Formula & Theory & Remark & log10(k$_d$/s⁻¹) for desorption at 200 °C & log10(k$_d$/s⁻¹) for desorption at 300 °C & log10(k$_d$/s⁻¹) for desorption at 400 °C \\
\hline
surface-bound SiBr$_3$Cl on silicon-terminated NbSi$_2$(10$\bar{1}$2) & detailed balance with unit sticking on optB88-vdW//rev-vdW-DF2 & the same calculation in rev-vdW-DF2 missed its lab check on binding energies & 11.0 & 12.0 & 12.6 \\
CuF* on Cu(111) & detailed balance with unit sticking on RPBE//rev-vdW-DF2 & the same calculation in rev-vdW-DF2 missed its lab check on binding energies & -2.6 & 0.5 & 2.7 \\
ScBr3 adsorbed on Al/Sc-terminated Al3Sc(111) & detailed balance with unit sticking on rev-vdW-DF2 & this method missed its lab check on binding energies & -15.8 & -10.0 & -6.0 \\
cyclo[CH2CH2CH2CH2CHCH] adsorbed on Mo(110) & detailed balance with unit sticking on r2SCAN+rVV10//rev-vdW-DF2 & the same calculation in rev-vdW-DF2 missed its lab check on binding energies & -4.1 & -0.3 & 2.4 \\
Al(C2H5)I2 adsorbed on Al-terminated θ-CuAl2(001) & detailed balance with unit sticking on rev-vdW-DF2 & this method missed its lab check on binding energies & -2.8 & 0.7 & 3.2 \\
cyclo[CH2CH2CH2CHCH] adsorbed on N-terminated ε-TaN(10-11) & detailed balance with unit sticking on rev-vdW-DF2 & this method missed its lab check on binding energies & -3.2 & 0.5 & 3.1 \\
surface-bound Al(CH$_3$)BrCl on aluminum-terminated Al$_3$Ti(110) & detailed balance with unit sticking on r2SCAN+rVV10//rev-vdW-DF2 & the same calculation in rev-vdW-DF2 missed its lab check on binding energies & -2.4 & 1.0 & 3.3 \\
CO$_2$* on Ru(0001) & detailed balance with unit sticking on r2SCAN+rVV10//rev-vdW-DF2 & the same calculation in rev-vdW-DF2 missed its lab check on binding energies & 8.4 & 9.7 & 10.6 \\